| Compound | Symmetry | Case | Method | Remark | Ionisation energy [eV] |
|---|---|---|---|---|---|
| α-MgCl2 | R-3m | free-standing 2D crystal, 3-layer | HSE06@PBE | - | 9.09 |
| InGa2Se3 | - | free-standing 2D crystal | PBE | - | 5.61 |
| Sb4Se3S3 | Pmn2_1 | free-standing 2D crystal, 2-layer | HSE06@PBE | - | 5.48 |
| SiGeO4 | P2_1 | (100) slab, film 13.2 angstroms in thickness | PBEsol | - | 6.69 |
| beta-Ga2O3 | C2/m | (100) slab, film 17.9 angstroms in thickness | PBEsol | - | 7.07 |
| Sn2SSe3 | Pm | sheet, 3 layers | PBE+D3(BJ) | doubtful | 6.08 |
| SrAgSF | P4/nmm | (100) slab, film 6.1 angstroms in thickness | r2SCAN | - | 3.69 |
| InAs | - | (110) film, about 9 Å thick | PBE | - | 4.78 |
| SrSnS3 | Pnma | (010) slab, film 5.8 angstroms in thickness | HSE06@PBE | - | 6.84 |
| LiInSe2 | Pna21 | (010) surface, 8.6 Å film | PBE+D3 | - | 6.02 |
| HfZrO4 | Pmmn | (010) slab, film 3.6 angstroms in thickness | PBE | - | 6.31 |
| CuGaPCl | R3m | (11-20) surface, 5.8 Å film | revPBE+D3(BJ) | - | 5.22 |